Formula, Space group, System, Method, Result
NbSe2, -, "Bi at the Nb position in a sheet, x_Bi = 8.33%", PBE, vertical distance between the top and bottom atoms 3.542 angstrom; mean distance between the dopant and its 6 nearest neighbours 2.901 angstrom; change in the in-plane area per atom 2.671 %
ZnSiN2, R3m, -, PET-MAD-S 1.6 (machine-learned potential), C44 81.86 GPa
C15 CaRh2, -, "Pt at the Rh position, 1 in every 16 substituted", PBE, lattice parameter a 7.571 angstrom; mean distance between the dopant and its 6 nearest neighbours 2.701 angstrom; volumetric strain based on volume per atom 0.322 %
hexagonal tungsten bronze-type AlF3, -, "neutral vacancy on the F sublattice (site 1 of 4), 24-atom supercell", PBEsol, total spin magnetic moment of the cell 1 μ_B; maximum local spin moment 0.098 μ_B
ordered GeSe1.5S0.5, Cm, -, PBE+D3(BJ), volume 27.5 Å³ per atom
SrMgSeTe, R3m, "neutral Te vacancy, 28-atom cell", PBE, average outward relaxation of the first-neighbor shell around the defect -0.283 angstrom; displacement d_max of the most displaced host atom 0.602 angstrom
In2Ga3AlAs6, Cm, "neutral vacancy on the In sublattice (site 2 of 2), 36-atom supercell", PBEsol, calculated electronic gap between occupied and empty levels 0.000 eV; calculated largest eigenvalue gap in the neighborhood of the Fermi level 0.221 eV
HfNb2CN2, P-3m1, "(10-10) face, film thickness 10.9 Å", vdW-DF-C09, calculated E_g 0.00 eV